Calculated properties

r2SCAN+D3(BJ)-ATM gives the (010) surface of In2O3 (space group Pbcn) (11.0 Å film) a surface energy per unit area of 1.73 J m-2. DFT (PBEsol) predicts that the (110) surface of zinc-blende InSb (space group F-43m) (11.5 Å film) has a surface energy per unit area of 0.45 J m-2. PET-OMAD-S (machine-learned potential) gives an ilmenite zinc metastannate(0001) slab (18.7 Å film) a surface energy per unit area of 0.46 J m-2. AM05 predicts that the (111) surface of Cs2SnI6 (space group Fm-3m) (20.9 Å film) (remark: doubtful: it includes the strain energy of another functional's geometry) has a surface energy per unit area of 0.06 J m-2. Experimentally, Fe (Im-3m) has a mean surface energy of 1.95 J/m². DFT (PBEsol) predicts that a bcc iron(001) slab (7.0 Å film) has a surface energy per unit area of 2.98 J m-2. revPBE predicts that the (100) surface of HfO2 (space group P42/nmc) (8.9 Å film) (remark: doubtful: it includes the strain energy of another functional's geometry) has a surface energy per unit area of 1.29 J m-2. WC predicts that the (11-20) surface of MgHgZn2O4 (space group P3m1) (6.7 Å film) (remark: doubtful: it includes the strain energy of another functional's geometry) has a surface energy per unit area of 0.99 J m-2. vdW-DF-C09 predicts that a (100)-oriented surface of Ru-Cu-Al compound RuCuAl$_4$ (space group I422) (5.9 Å film) (remark: doubtful: it includes the strain energy of another functional's geometry) has a surface energy per unit area of 2.07 J m-2. PET-MAD-S 1.6 (machine-learned potential) predicts that an AuCu3-type LuPd$_3$(111) slab (4.6 Å film) has a surface energy per unit area of 1.53 J m-2. DFT (PBEsol) predicts that the (010) surface of YScN2 (space group C2/m) (6.6 Å film) has a surface energy per unit area of 2.26 J m-2. DFT (r2SCAN) predicts that a (11$\bar{2}$0)-oriented surface of scandium thallium sulfide (ScTlS$_2$) (space group P6$_3$/mmc) (5.6 Å film) has a surface energy per unit area of 0.69 J m-2. MACE-MPA-0 (machine-learned potential) predicts that the (110) surface of Co2FeSi (space group Fm-3m) (4.0 Å film) has a surface energy per unit area of 1.96 J m-2. PBE+D3(BJ) gives a (110)-oriented surface of zinc germanate (Zn$_2$GeO$_4$) (space group I$\bar{4}$2d) (12.6 Å film) (remark: doubtful: it includes the strain energy of another functional's geometry) a surface energy per unit area of 1.07 J m-2. SevenNet-0 (machine-learned potential) predicts that the (001) surface of SnHf3O8 (space group Immm) (10.2 Å film) has a surface energy per unit area of 1.15 J m-2. SevenNet-0 (machine-learned potential) gives a (010)-oriented surface of sodium zinc tin oxide (Na$_2$ZnSnO$_4$) (space group C2/m) (6.3 Å film) a surface energy per unit area of 1.07 J m-2. DFT (PBE) gives an ordered Mg$_{0.5}$Zn$_{0.5}$O(11$\bar{2}$0) slab (space group P3m1) (4.9 Å film) (remark: doubtful: it includes the strain energy of another functional's geometry) a surface energy per unit area of 1.35 J m-2. DFT (r2SCAN) gives the (11-20) surface of InAl2P2As (space group P3m1) (8.0 Å film) (remark: doubtful: it includes the strain energy of another functional's geometry) a surface energy per unit area of 0.81 J m-2. PET-OMat-S (machine-learned potential) gives a (100)-oriented surface of Th-Bi compound ThBi$_2$ (space group P4/nmm) (11.3 Å film) a surface energy per unit area of 0.80 J m-2. PBE+D3 predicts that a (11$\bar{2}$0)-oriented surface of lithium antimonide (Li$_3$Sb) (space group P6$_3$/mmc) (11.4 Å film) (remark: doubtful: it includes the strain energy of another functional's geometry) has a surface energy per unit area of 0.78 J m-2. PBE+D3 gives an epsilon-Cu$_3$Sn(100) slab (space group Pmmn) (4.2 Å film) (remark: doubtful: it includes the strain energy of another functional's geometry) a surface energy per unit area of 1.32 J m-2. Stillinger-Weber (force field) predicts that an ordered Cd$_{0.5}$Hg$_{0.5}$S$_{0.5}$Te$_{0.5}$(11$\bar{2}$0) slab (space group R3m) (8.9 Å film) has a surface energy per unit area of 0.55 J m-2. PBE+D4 gives a (100)-oriented surface of barium aluminum telluride (BaAl$_2$Te$_4$) (space group I422) (8.5 Å film) (remark: doubtful: it includes the strain energy of another functional's geometry) a surface energy per unit area of 0.33 J m-2. DFT (PBE) gives a (110)-oriented surface of vanadium platinum silicide (VPtSi) (space group F$\bar{4}$3m) (6.2 Å film) (remark: doubtful) a surface energy per unit area of 1.72 J m-2. DFT (PBEsol) predicts that a (110)-oriented surface of molybdenum cobalt silicide (MoCoSi) (space group F$\bar{4}$3m) (5.8 Å film) has a surface energy per unit area of 2.28 J m-2.